Calculations on the reaction O-H* + HfI4 → O-HfI3* + HI at a full inhibitor layer of acetic acid (bound by AcOH + OH* → C2H3O2* + H2O; 3.4 per nm²), less one molecule per cell, on a-SiO$_{2}$ (4.1 OH/nm²) (1.45 nm² cell) with r²SCAN+rVV10 (remark: not checked against measurements; an unconfirmed saddle; one patch of a glass that a learned potential made; the slab has a lower form) yield a transition-state energy (relative to the separated reactants) of -0.79 eV, an activation barrier (from the adsorbed state) of 0.59 eV and a shift of the transition-state energy by the inhibitor (inhibited less uninhibited surface, each at its best site) of 0.01 eV.